First-principles data

Calculations on the Sr–Sc complex (Sr_Hf–Sc_Hf) in ordered Hf0.5Zr0.5O2 (space group Pc) (polar orthorhombic phase, Hf and Zr in alternate (001) planes, charge 0, spin 1/2, about C1 symmetry, nucleus: Sr with 8 O at 2.32 to 3.12 Å, part of the defect, 2.32 Å from the atom with the most spin) with hybrid DFT (HSE06) (remark: a lower, rearranged state exists; the isotropic part lacks core polarization) yield a smallest-magnitude principal value of the ⁸⁷Sr hyperfine tensor of -12.2 MHz, an intermediate-magnitude principal value of the ⁸⁷Sr hyperfine tensor of -12.2 MHz and a ⁸⁷Sr principal hyperfine coupling constant of largest magnitude of -34.7 MHz.